Simulation summary

Calculations on a-Te-Se-As (45 at.% Se and 5 at.% As, balance Te) with r2SCAN with HSE06's shift (remark: a learned potential made the glass) yield an index of refraction at 1550 nm of 4.112.